## otherwise clean Si(001)-2×1, with its top layer of Ge, reaction SiHCl2* → SiHCl* + Cl* (decomposition of an adsorbed fragment; the group's Cl moves to a surface Ge atom that is three or more bonds from its site, and its Si atom bonds to a surface Ge atom that is two bonds from its site) at the two atoms of one dimer (Ge-SiHCl2 and Ge-H), 2.36 nm² cell
HSE06-D3(BJ)//r2SCAN+rVV10 results
remark: r2SCAN+rVV10 missed its lab check on barriers; the reference surface relaxed to a lower form
reverse activation energy: 0.40 eV

## Si2N2O (amorphous, surface groups per nm²: 1.7 NH2, 3.4 OH, 3.4 NH), etch step (*N)(*O)2Si(NH2) + HCl(g) → (*N)(*O)SiCl(NH2) + *OH (HCl breaking the Si-O back bond), at the Si that starts bonded to O at 1.63, O at 1.64, N at 1.71 and N at 1.72 Å, whose 1.63 Å bond breaks, 1.18 nm² cell
r2SCAN+rVV10 results
remark: this method missed its lab check on barriers; a higher saddle may lie on the way; its edge-sharing tetrahedra may be unusually reactive; one patch of a glass that a learned potential made; one site of one small amorphous model; the saddle covers only a later part of the step; the saddle covers only part of the step; the surface is metastable, as it has a lower form
reverse activation energy: 0.28 eV

## a Ge dangling bond (backed by two Si and one Ge) near the interface of SiO2 on relaxed Si0.75Ge0.25(001), 1.4 Å into the Si0.75Ge0.25 from interface 1, total charge +1, reaction: Ge-H + H in a bond of the channel → bare Ge + H2
r2SCAN results
remark: one path at one site in one model; the same calculation in HSE06 missed its lab check
reverse activation energy: 0.78 eV

## β-Si3N4(0001) with 6.0 NH2 and 6.0 NH per nm², etch step (*N)2(*NH)Si(NH2) + HF(g) → (*N)(*NH)SiF(NH2) + *NH (HF breaking the Si-N back bond (to *N), with a neighbouring group of the surface as the proton's relay), 1.50 nm² cell
HSE06-D3(BJ)//r2SCAN+rVV10 results
remark: r2SCAN+rVV10 missed its lab check on barriers
reverse activation energy: 1.41 eV

## α-cristobalite SiO2(101) with 4.9 single silanols per nm², reaction In-O-H* + SiMe3(NMe2) → In-O-SiMe3* + HNMe2 (next cycle's ligand exchange; following O-H* + InMe3 → O-InMe2* + CH4 and then O-InMe2* + H2O → O-InMe(OH)* + CH4 and then O-InMe(OH)* + H2O → O-In(OH)2* + CH4; the grafted In is bonded to one O and one OH of the surface), 1.63 nm² cell
r2SCAN+rVV10 results
remark: this method missed its lab check on barriers; a higher saddle may lie on the way; a lower path may exist; the saddle covers only a later part of the step; the saddle covers only part of the step; the starting surface has a lower form
reverse activation energy relative to the adsorbed products: 1.39 eV

## Ga dangling bond with two Sb and one O back-bond near the Al2O3/Ga-terminated GaSb(001) interface, 0.2 Å into the GaSb from interface 1, the upper cation-terminated (001) face of GaSb against Al2O3, total charge +1, reaction: Ga-H + H on an anion → bare Ga + H2
HISS results
remark: one path at one site in one model; not checked against measurements
reverse activation energy: 0.33 eV

## a Si dangling bond (backed by two Si and one O) near the interface of Al2O3 on Si(001), 0.6 Å into the Si from interface 2, the lower (001) face of Si against Al2O3, total charge 0, reaction: Si• + NH3 → Si-NH2 + H
HISS results
remark: one path at one site in one model; the bonds that change differ from those named; the released atom ends up bonded, not free; not checked against measurements
reverse activation energy: 1.15 eV

## monoclinic-phase HfO2(-111) with no adsorbates, reaction Hf(NMe2)4 → Hf(NMe2)3* + NMe2* (dissociative adsorption), 1.31 nm² cell
RPBE//r2SCAN+rVV10 results
remark: r2SCAN+rVV10 missed its lab check on barriers; a higher saddle may lie on the way; other bonds change too; the saddle covers only a later part of the step; the saddle covers only part of the step
reverse activation energy: 0.45 eV

## (111)-oriented silicon in which every top surface atom carries one H atom, etch step (*Si)SiBr3 + HBr(g) → *SiH + SiBr4(g) (HBr breaking the last Si-Si back bond; once the site has reacted with 2 HBr), 1.15 nm² cell
HSE06-D3(BJ)//r2SCAN+rVV10 results
remark: r2SCAN+rVV10 missed its lab check on barriers; may include the relief of strain in an etched pit
reverse activation energy relative to the adsorbed products: 2.80 eV

## hydroxylated In2O3 (bixbyite) (111), 3.4 bridging OH/nm^2, reaction OH* + MeSO3H → O3SMe* + H2O (surface group's replacement), 1.78 nm² cell
r2SCAN+rVV10 results
remark: not checked against measurements; a barrierless path may exist; a higher saddle may lie on the way; a lower path may exist; the product isn't quite the equation's; the saddle covers only a later part of the step; the saddle covers only part of the step
reverse activation energy from the adsorbed products: 0.35 eV

## an O vacancy near the interface of monoclinic HfO2(001) on amorphous SiO2, 0.8 Å into the monoclinic HfO2 from interface 2, total charge 0, reaction: among the atoms of the O vacancy + H2, a step that forms Hf-H
RPBE results
remark: one path at one site in one model; a more direct path may be much lower; a doubtful saddle; no saddle lies above both ends; not checked against measurements
reverse activation energy: 1.70 eV

## SiO2 on strained Si0.5Ge0.5(001), lattice-matched in-plane to Si, Si dangling bond (backed by two Si and one Ge, a centre of the Pb family) near the interface, 0.9 Å into the Si0.5Ge0.5 from interface 1, total charge 0, reaction: Si-F + H2O → Si-OH + HF
r2SCAN results
remark: one path at one site in one model; not checked against measurements
reverse activation energy: 0.94 eV